DFT results

1. ZrSe2(0001) [P-3m1]/GaSe(0001) [P-6m2] stack: r2SCAN+rVV10 work of separation 0.30 J/m², shortest distance across 3.84 Å, interface dipole 0.16 eV
2. F-43m AlSb(110) on I41/amd ZrSiO4(100): r2SCAN+rVV10 work of separation 1.08 J/m², shortest distance across 1.83 Å, interface dipole 0.67 eV
3. junction between Ge0.90625Sn0.09375 and GaAs0.4375P0.4375Sb0.125 (substrate: GaAs(110)): HSE06 + SOC hole barrier from the first layer into the second 0.758 eV, theoretical first layer's gap 0.366 eV, theoretical second layer's gap 1.458 eV
4. PdSi contact to ZnTe(110): r2SCAN with HSE06 band edges (remark: this method failed a lab check: a barrier's change between two contacts on one III–V crystal; this method failed a lab check: a barrier's change between two nitrides or other such compounds on Si or Ge) electron barrier 1.17 eV, hole barrier 0.79 eV
5. R-3m PdCoO2(0001) on F-43m ZnS(111)A: r2SCAN+rVV10 shortest distance across 2.39 Å, interface dipole 0.86 eV
6. crystalline NbScC2/a-Al2O3 stack, with 4.5 O/nm² at the interface: r²SCAN (remark: a learned potential made the glass; this method failed its lab check) effective work function 3.631 eV
7. ML WSSe (Se side down) in contact with TaN(110): r2SCAN+rVV10 with HSE06 band edges (remark: this method failed a lab check: a barrier's change between two contacts, against spectra) electron barrier 0.66 eV, hole barrier 1.27 eV
8. a-Ti0.9Nb0.1O1.25N0.53/GaN interface: r2SCAN with hybrid band edges (remark: a learned potential made the glass) hole barrier -0.071 eV
9. YGe(010) [Cmcm] on a CsGeI3(11-20) [R3m] substrate: r2SCAN+rVV10 with HSE06 band edges (remark: this method failed a lab check: a barrier's change between two metals on one substrate) electron barrier 0.72 eV, hole barrier 0.35 eV
10. Pm-3m TiRu(111) on P21/m PbTi3O7(001): r2SCAN+rVV10 (remark: this method failed a lab check: work of separation) work of separation 2.64 J/m²
11. SrMg(111) [Pm-3m]/MgTe2(100) [Pa-3] stack: r2SCAN+rVV10 (remark: this method failed a lab check: work of separation) work of separation 2.49 J/m²
12. CoSi2 contact to BAs(001): r2SCAN with HSE06 band edges (remark: this method failed a lab check: a barrier's change between two contacts on one III–V crystal; this method failed a lab check: a barrier's change between two nitrides or other such compounds on Si or Ge) electron barrier 1.62 eV, hole barrier 0.14 eV